- LaF3(0001), reaction LaCl* + F* + HCl(g) → LaCl2* + HF(g) at a top La atom (originally bonded to 9 F), 1.33 nm² cell: ωB97M-V//r2SCAN+rVV10 (remark: not checked against measurements) reaction energy of the ligand's uptake -0.17 eV
- bare Pt(111) facet, reaction Ru(dmbd)(CO)3 → C9H9O3Ru* + H* (dissociative adsorption; dmbd = 2,3-dimethylbutadiene), slab model with a 1.07 nm² lateral cell: RPBE//r2SCAN+rVV10 (remark: r2SCAN+rVV10 missed its lab check on barriers; a higher saddle may lie on the way; its electronic state is in doubt) activation barrier (from the adsorbed state) 1.30 eV, transition-state energy (relative to the separated reactants) 1.38 eV, reverse barrier 0.87 eV, overall barrier (largest rise from any state to a later one) 1.38 eV
- hydrogen-passivated Si$_{0.5}$Ge$_{0.5}$(100)-2×1 surface (one H on each dimer atom), O atom (in ClOS; bonded to S, and to Si of the surface) of reacted SOCl2 (split into ClOS (on Si) and Cl (on Ge)), surface concentration Γ = 0.82 nm⁻²: r2SCAN on r2SCAN+rVV10 geometries (remark: one random arrangement of the alloy; other products may be lower) Bader charge of O (ground state) -1.38 e, Bader charge of O (with the core hole, counting its charge) -0.83 e, adsorbate's gain of Bader electrons with the core hole (which overstates the charge transfer) 0.24
- RhAl (space group Pm-3m), free-standing 1.83 nm diameter [110] nanowire, 84 atoms per repeat, as Al42Rh42: RPBE on rescaled r2SCAN geometries (remark: not checked against measurements) excess energy over the bulk crystal (0 K) 0.382 eV/atom, excess energy per nominal surface area (0 K) 2.07 J/m²
- glassy Ta$_{2}$O$_{5}$, reaction Ta-O + H2O → Ta-OH + H-O of one molecule with one Ta-O bond, attack on Ta bonded to 6 O, cleaving one 1.92 Å bond to O that bridges 2 Ta at 143°, site chosen for low product energy: transition-state theory on r2SCAN+rVV10 (remark: not checked against measurements; a learned potential made the glass; other bonds change too; includes the molecule's move from another atom, where it may react more easily; the attacked bond doesn't fully break; no tunnelling or back reaction) log10 of the prefactor in s⁻¹ (including the zero-point term, 25 °C) 14.4, log10 of the prefactor in s⁻¹ (including the zero-point term, 400 °C) 13.5, log10 of the prefactor in s⁻¹ (including the zero-point term, 900 °C) 13.3
- gaseous AlCl2(acac), acac: acetylacetonato: PBE0-D3(BJ) Al-Cl distance (centre to ligand) 2.100 Å, Al-O distance (centre to ligand) 1.798 Å, intrinsic atomic orbital charge on the central Al 1.17 e, Bader charge on the central Al 2.50 e
- (001)Si/SiO$_{2}$ structure (model no. 3), Si atom (bonded to 3 Si at 2.35 to 2.39 Å; 3.7 Å from the defect's centre; 8.9 Å into the Si from the interface) at a Si vacancy (charge -2; 8.8 Å into the Si from the interface) in a stack: PBEsol ΔSCF on HSE06 geometries (remark: atoms' shifts narrowly missed their lab check; one small model of the interface; the carrier is trapped on other atoms nearby; the frozen core made Si's shifts 12% too large in test molecules; not converged with the cell's size) core-level Si 2p binding-energy shift (relative to the same atom without the defect) -1.14 eV, initial-state part of the Si 2p shift (relative to the same atom without the defect) -0.93 eV
- Si, substitutional beryllium atom, total spin moment of 1 μB in the -1 charge state and 0 μB in the -2 charge state: HSE06 hybrid DFT (remark: such energies were too low in their lab check) vertical emission energy if radiative (electron capture at charge -1) 0.58 eV, vertical photoionization energy (hole release from charge -1) 0.56 eV
- near-surface diffusion of C away from the bulk in Co/Si-terminated CoSi$_{2}$(110), C_sub → C_ads at 1.2 atoms nm⁻², minimum-energy sites, subsurface site taken within the first 2.15 Å: rev-vdW-DF2 (remark: not checked against measurements; a lower route may have been missed) overall barrier (without zero-point energy) 0.25 eV, zero-point correction to the barrier -0.03 eV, rate prefactor (300 °C) 6.8e+12 s⁻¹
- gas-phase reaction AlH2(tBu) → AlH + isobutane: ωB97M-V//PBE0-D3(BJ) (remark: not checked against measurements) reaction enthalpy at 298 K 84.7 kJ/mol, Gibbs energy of reaction at 298 K and 1 bar 49 kJ/mol, Gibbs energy of reaction at 500 K and 1 bar 24 kJ/mol, Gibbs energy of reaction at 700 K and 1 bar 1 kJ/mol
- In-Ga-Zn oxide (amorphous, 4:1:1 metal atomic ratio), O atom (bonded to 1 In, 1 Ga and 1 Zn; to 3 In and 1 Ga without the defect; 2.33 Å from the defect) at an O vacancy holding one H (charge -1; as H on metal; the missing O was bonded to 3 In and 1 Ga; nearest metals In at 1.6 Å, In at 1.7 Å, In at 2.5 Å, In at 3.3 Å and In at 3.4 Å): r2SCAN meta-GGA (remark: not checked against measurements; a learned potential made the glass; it may ionize in a larger cell; metals trap two of the electrons, and in HSE06 such forms are almost never as stable as charge +1; without the cell's charged background, about 0.2 eV higher per unit of positive charge; with the core hole its sign may differ) initial-state O 1s binding-energy shift (relative to its element's mean in the defect-free film) -0.89 eV, initial-state O 1s binding-energy shift (relative to the same atom without the defect) -0.86 eV
- loss of one H atom from adsorbed TiHNF to the N/Ti-terminated TiN(100) surface, leaving TiNF* and H*: rev-vdW-DF2 (remark: this method missed its lab check) activation barrier from the adsorbed reactant 1.63 eV